Calculated properties

With PET-OMAD-S (machine-learned potential), we obtain for orthorhombic Mg₂Ga₂PN (Imma) an enthalpy of formation of -0.3 eV/atom.
With MACE-MPA-0 (machine-learned potential), we obtain for orthorhombic Mo₂RuNi (Pmm2) a bulk modulus B_0 of 239 GPa.
With rVV10, we obtain for monoclinic Pt₃TeS₅ (Cm) (uniaxial strain ε = +1.5% along [010]) a theoretical energy gap of 0.0 eV.
Calculations on tetragonal VNbC₂ (I4₁/amd) with DFT (PBEsol) yield a volume per atom of 10 Å3/atom.
With PET-OMat-S+D3(BJ) (machine-learned potential), we obtain for monoclinic ordered Zn₀.₇₅Cd₀.₂₅S₀.₂₅Se₀.₅Te₀.₂₅ (Pm) an enthalpy of formation of -0.6 eV/atom.
Calculations on hexagonal HfGe (P6₃/mmc) (NiAs-type input structure) with RPA@r2SCAN yield a relative energy vs. the Fm3̄m polymorph of 70.73 meV/atom.
With rev-vdW-DF2, we obtain for CdI2-type hafnium disulfide (pressurized to 1 GPa) a volume per atom of 21 Å3/atom.
With hybrid DFT (HSE06), we obtain for LaAg2SnGe (I4mm) a theoretical energy gap of 0.0 eV.
Calculations on orthorhombic Ag₂CuSn (Amm2) with DFT (PBEsol) yield a density of states within about 0.2 eV of the Fermi energy of 0.279 states/eV per atom, a direction-averaged Drude plasma frequency of 7.228 eV and a bulk resistivity × MFP, directional mean of 10.85 10⁻¹⁶ Ω m².
Calculations on Pt5InSi (P4/mmm) with AM05 yield an enthalpy of formation of -0.6 eV/atom.
With DFT (r2SCAN), we obtain for FePt3 (I4/mmm) (remark: without LO-TO splitting) an ω_max(Γ) of 183 cm⁻¹.
Calculations on In2NP (Pmm2) with DFT (PBEsol) yield a volume per atom of 20 Å3/atom.
Calculations on HgMoO4 (C2/c) (+2.4% uniaxial strain along [100]) with PET-OMat-S (machine-learned potential) yield an E_strain of 3.380 meV/atom and a stress along the uniaxial loading direction (positive for tension) of 3.202 GPa.
Calculations on monoclinic AgPt₂Si (C2/m) (in the RhPt₂Si lattice) with DFT (PBEsol) yield a λ of 0.300 and a 300 K electron mean free path of 10.35 nm.
With hybrid DFT (HSE06), we obtain for tetragonal VRuCo₂ (P4/mmm) a Debye temperature Θ_D from the average sound velocity of 599.9 K.
With PBEsol+D3, we obtain for InGa3As2Sb2 (Amm2) (at 6 GPa) a theoretical energy gap of 0.0 eV.
Calculations on tetragonal Hf₂TaC₂N (I4mm) with hybrid DFT (HSE06) yield a theoretical energy gap of 0.0 eV.
Calculations on Ga4S4TeSe (Imm2) with DFT (PBEsol) yield a volume per atom of 25 Å3/atom.
Calculations on orthorhombic MgZrCo (Cmcm) with DFT (r2SCAN) yield a density of states within about 0.2 eV of the Fermi energy of 0.621 states/eV per atom.
Calculations on NaCdPO4 (I-4) with DFT (r2SCAN) yield a static dielectric constant of 6.
Calculations on Sr3Bi2 (P-3m1) with DFT (r2SCAN) yield a theoretical energy gap of 0.7 eV.
Calculations on triclinic YVS₄ (P1̄) with r2SCAN+D3(BJ)-ATM+SOC (remark: doubtful) yield an electron band mass of 2.05 m_0.
Calculations on YNi2B2 (C2/c) with DFT (r2SCAN) yield a volume per atom of 12 Å3/atom.
With PET-OMAD-S (machine-learned potential), we obtain for tetragonal HfPtPdCu (I4̄m2) a minimum optical phonon frequency ω_min at the Γ point (imaginary modes negative) of 121.2 cm⁻¹.
With hybrid DFT (HSE06), we obtain for orthorhombic ordered In₀.₆Al₀.₄P₀.₄As₀.₆ (Imm2) a minimum optical phonon frequency ω_min at the Γ point (imaginary modes negative) of 49.91 cm⁻¹.
With DFT (r2SCAN), we obtain for rhombohedral SrZrO₃ (strontium zirconate) (R3̄) (remark: doubtful: two programs disagree under PBEsol) a c-axis lattice thermal conductivity at 300 K of 6.282 W/m-K. In experiments on SrZrO3 (Pnma), the thermal conductivity is 0.0226 W/(cm K) (ceramic, 298.2 K, 88% dense).
Calculations on Pb2Sn2ZnTe5 (P3m1) with DFT (r2SCAN) yield a density of 6.723 g/cm³, an average nearest-neighbour interatomic distance of 2.953 Å, a lattice parameter a of 4.486 Å, a c lattice constant of 19.21 Å and a ⟨d_NN⟩ (Zn site, 2-fold coordination) of 2.690 Å.
With hybrid DFT (HSE06), we obtain for triclinic BeCdGeS₃O (P1) (-1% biaxial strain parallel to (010)) a theoretical min. direct gap of 3.131 eV.
With DFT (r2SCAN), we obtain for MgNb2O6 (C2/m) (remark: doubtful) an electron band mass of 1.50 m_0.
Calculations on cubic InPO₄ (indium phosphate) (F4̄3m) with hybrid DFT (HSE06) (remark: doubtful) yield a direction-averaged hole mass m_h (harmonic mean) of 4.043 m_0.
With MACE-MPA-0 (machine-learned potential), we obtain for hexagonal ScCo₃B₂ (P6/mmm) (remark: without LO-TO splitting) an ω_max(Γ) of 700 cm⁻¹.
With DFT (PBEsol), we obtain for monoclinic indium germanate (+1.5% biaxial (001) strain at constant perpendicular cell length) (remark: without LO-TO splitting) an ω_max(Γ) of 956 cm⁻¹.